First-principles data

Q: What does HSE06 give for neutral antisite Zr on the Cu sublattice in ZrRh2Cu (Fm-3m) (32-atom simulation cell, with respect to the elemental phases) (remark: doubtful: it includes the strain energy of another functional's geometry)?
A: The formation energy is -2.37 eV.